Computed values

crystal  symmetry  system  functional  remark  surface energy [J/m²]
(100)-oriented Cd3Cs2TeS3 surface  Pna21  -  r²SCAN+rVV10  -  0.3
LaCuTeSe  P3m1  (01-13) surface  r²SCAN+rVV10  -  0.5
(0001)-oriented Cu3Te2Se surface  P-3m1  -  DFT-r2SCAN  -  0.0
(21-1)-oriented Ti5O surface  C2/c  -  DFT-r2SCAN  -  2.3
CdZn2F6  Pbcn  (110) surface  DFT-r2SCAN  -  0.6
(10-2)-oriented Al2GaZnSiN5 surface  P21  -  DFT-r2SCAN  -  2.0
(01-18)-oriented Ti2HfNaN4 surface  R3m  -  DFT-r2SCAN  -  1.1
(100)-oriented Zn2Ge3O8 surface  C2/c  -  DFT-r2SCAN  -  1.2
(101)-oriented GdCN2F surface  Pnma  -  DFT-r2SCAN  -  0.6
(103)-oriented tetragonal copper(I) sulfide surface  -  -  DFT-r2SCAN  -  0.5
(100)-oriented SnMg2SiP4 surface  Pc  -  r²SCAN+rVV10  -  0.9
(01-18)-oriented ordered WSe1.5S0.5 surface  R3m  -  DFT-r2SCAN  may be polar  0.7
(111)-oriented cadmium pyrotantalate surface  Fd-3m  -  DFT-r2SCAN  may be polar  2.0
(20-1)-oriented AgBa24N8F23 surface  Cm  -  DFT-r2SCAN  may be polar  0.3
Re2O7  R-3  (2-1-13) surface  DFT-r2SCAN  perhaps lowered by a distortion  0.1
(2-1-11)-oriented V3CuPb4O12 surface  P-3  -  DFT-r2SCAN  perhaps lowered by a distortion  0.3